Computed values

Calculations on K on Al's site in wurtzite AlN [P63mc] (charge +1, spin 3/2, about C3v symmetry, nucleus: Al with 4 N at 1.86 to 1.91 Å, 1.91 Å from the atom with the most spin, mean of 3 alike) with r2SCAN on HSE06 geometries (remark: a state with opposed spins is lower; the ground state is unsure) yield a quadrupole coupling eQVzz/h of ²⁷Al of 6.42 MHz and a net spin on the atom (in its Voronoi cell) of -0.001 electrons. With PBEsol on HSE06 geometries, we obtain for the Cl_O–F_O pair in α-aluminum(III) oxide [R-3c] (charge +1, spin 1/2, about C1 symmetry, nucleus: Al with 5 O at 1.80 to 2.20 Å, with the most spin) (remark: this charge is never the stable one) a quadrupole coupling eQVzz/h of ²⁷Al of -4.48 MHz and a net spin on the atom (in its Voronoi cell) of 0.213 electrons.